compound & symmetry & method & Sc-3d N(E_F) per eV per Sc atom & As-4s N(E_F) per eV per As atom & As-4p N(E_F) per eV per As atom & S-3p N(E_F) per eV per S atom \\
\hline
ScAsS & P4/nmm & r²SCAN & 0.034 & 0.037 & 0.14 & 0.011 \\